DFT results

crystal & case & functional & remark & result \\
\hline
clean (10-10)-oriented GaN surface & P atom (bonded to 3 H, and to Ga of the surface) of intact adsorbed PH3, coverage 1.01 per nm² & r2SCAN ΔSCF on r2SCAN+rVV10 geometries & not checked against measurements & shift in P 2p3/2 core ionisation energy relative to phosphorus attached to 3 H in PH$_{3}$ gas -0.20 eV; P 2p3/2 BE shift, initial-state part (reference: P bonded to 3 H in gas-phase PH$_{3}$) 1.96 eV; screening term in ΔE$_{B}$(P 2p3/2) relative to P bound to 3 H in PH$_{3}$(g) -2.16 eV \\
clean (110) surface of tungsten & P atom (bonded to 4 W of the surface) of reacted PCl3 (split into P (on W) and 3 × Cl (on W)), coverage 0.88 per nm² & r2SCAN ΔSCF on r2SCAN+rVV10 geometries & not checked against measurements; other products may be lower & P 2p3/2 BE shift from P with 3 bonded Cl neighbors in PCl$_{3}$ vapor (WF of the adsorbate-free surface added) -6.81 eV; phosphorus 2p3/2 chemical shift (initial-state part, relative to phosphorus bonded to 3 Cl in PCl$_{3}$ vapour, after adding the work function of the surface without adsorbates) -3.12 eV; final-state (FS) term of the P 2p3/2 CLS (ref. P bound to 3 Cl in PCl$_{3}$ gas, adsorbate-free surface WF added) -3.69 eV \\